Simulation summary

[GGA-PBE] CoRhAl2 (P4/mmm), (110) surface, 4.2 Å film: density of electronic states g(E) within roughly 0.2 eV on either side of the Fermi level = 0.968 states/eV per atom, electron spin polarization in an energy window around EF = -42.36 %, largest atomic spin magnetic moment = 0.927 μ_B
[GGA-PBEsol] TiNbGe4 (110) surface (F222), film thickness 6.5 Å: density of electronic states g(E) within roughly 0.2 eV on either side of the Fermi level = 0.553 states/eV per atom
[r2SCAN meta-GGA] LiTiO2 (001) surface (I4_1/amd), film thickness 8.4 Å: density of electronic states g(E) within roughly 0.2 eV on either side of the Fermi level = 0.227 states/eV per atom
[PBE+D3(BJ)] LuNbSe6 (Pm): density of electronic states g(E) within roughly 0.2 eV on either side of the Fermi level = 0.252 states/eV per atom
[GGA-PBE] α-ThSi2-type LaSi2 (100) surface, film thickness 6.5 Å (remark: doubtful): density of electronic states g(E) within roughly 0.2 eV on either side of the Fermi level = 0.672 states/eV per atom
[GGA-PBEsol] Ba3Al3SiGe2 (10-10) surface (R32), film thickness 8.7 Å: density of electronic states g(E) within roughly 0.2 eV on either side of the Fermi level = 0.581 states/eV per atom
[BLYP] CuNiSeTe (11-20) surface (R3m), film thickness 3.7 Å (remark: doubtful): density of electronic states g(E) within roughly 0.2 eV on either side of the Fermi level = 0.595 states/eV per atom
[r2SCAN meta-GGA] AgCu2Sn (010) surface (P2_1/m), film thickness 8.7 Å: density of electronic states g(E) within roughly 0.2 eV on either side of the Fermi level = 0.290 states/eV per atom
[GGA-PBE] CuAl3 (111) surface (Pm-3m), film thickness 6.8 Å (remark: doubtful): density of electronic states g(E) within roughly 0.2 eV on either side of the Fermi level = 0.415 states/eV per atom
[GGA-PBE] FeB-type HfSi (010) surface, film thickness 7.6 Å: density of electronic states g(E) within roughly 0.2 eV on either side of the Fermi level = 0.480 states/eV per atom
[RPBE] PdNiAu2 (110) surface (P4/mmm), film thickness 8.3 Å (remark: doubtful): density of electronic states g(E) within roughly 0.2 eV on either side of the Fermi level = 1.313 states/eV per atom
[GGA-PBEsol] MnP-type NiSi (Pnma), (001) surface, 8.3 Å film: density of electronic states g(E) within roughly 0.2 eV on either side of the Fermi level = 0.437 states/eV per atom
[GGA-PBE] ordered Hf0.5Zr0.5 (10-10) surface (R-3m), film thickness 4.6 Å: density of electronic states g(E) within roughly 0.2 eV on either side of the Fermi level = 1.842 states/eV per atom
[DFT-LDA] L12 ZrIr3 (Pm-3m), (111) surface, 6.9 Å film: density of electronic states g(E) within roughly 0.2 eV on either side of the Fermi level = 1.159 states/eV per atom
[r2SCAN meta-GGA] CoNi2Si6 (100) surface (Immm), film thickness 7.6 Å: density of electronic states g(E) within roughly 0.2 eV on either side of the Fermi level = 0.259 states/eV per atom
[PBE+D3(BJ)] 2H-VS2 (P63/mmc): density of electronic states g(E) within roughly 0.2 eV on either side of the Fermi level = 0.451 states/eV per atom, electron spin polarization in an energy window around EF = -35.37 %, largest atomic spin magnetic moment = 0.720 μ_B